Calculated properties

Na3Sc3C2Cl4 in P-3m1, no. 164 | r2SCAN | bulk modulus K 65 GPa
ScZrN2 in I41/amd, no. 141 | r2SCAN | bulk modulus K 241 GPa